DFT results

1. hexagonal Mg₃Zn₂Ag₃ (space group P6̄2m): AM05 formation energy from the elements -0.1 eV atom⁻¹
2. monoclinic Cs₂NiPdCoS₄ (space group C2/m): GGA-PBEsol formation energy from the elements -0.8 eV atom⁻¹
3. trigonal CsYCdCl₆ (space group P312): LDA electron effective mass m* 0.65 mₑ
4. hexagonal Y₃AuAl₃Si₂ (space group P6̄2m): MS-PBEl electronic DOS in a window of about ±0.2 eV centered on the Fermi energy 0.482 states/eV per atom